| formula | space group | method | result |
|---|---|---|---|
| ScCo3B2 | No. 191 | LDA | electronic density of states near the Fermi level (within about 0.2 eV) 0.486 states/eV per atom |
| LuCoF6 | No. 148 | PBEsol+U | electronic density of states near the Fermi level (within about 0.2 eV) 0.950 states/eV per atom; electron spin polarization in an energy window around EF -100 %; maximum local spin moment 3.276 Bohr magnetons |